compound  system  method  remark  result
gas-phase reaction HfBr3 → HfBr2 + Br  -  PBE0-D3(BJ)  not checked against measurements  reaction enthalpy for bond cleavage at 298 K 440.0 kJ mol⁻¹; entropy of reaction, ΔS_rxn (T = 298 K, P = 1 bar) 122 J/(mol K)
Ag at the Σ3 (112)[1-10] coherent twin boundary in bcc Mo  substitutional at Mo site, 1.37 solute atoms/nm²  LAK + Landauer transport  the same calculation in r2SCAN missed its lab check on pure metals' clean boundaries; may not be converged  solute contribution to the specific grain boundary resistance 0.094 fΩ m²; AR 0.771 fΩ m²; R̄ 47.0 %; Landauer conductance per unit area 0.6104 ×10¹⁵ S/m²
the reaction CH3C(C)CH3* → CH3C(C)CH2* + H* on Ru(10-11)  -  rev-vdW-DF2  -  breaking C-H bond distance at the TS 1.46 angstrom; ν_imag of the transition state (magnitude, slab frozen) 815 cm-1; transition-state net Bader charge of the adsorbate -0.57 e; ZPE difference between transition state and initial state -0.12 eV
CH3NH2* → CH3NH* + H* on C49 TiSi2(021) (Si-terminated, a < c < b setting)  -  optB88-vdW//rev-vdW-DF2  the same calculation in rev-vdW-DF2 missed its lab check  energy barrier for the surface reaction from the adsorbed initial state 0.63 eV; apparent activation energy relative to the gas-phase reactant -0.37 eV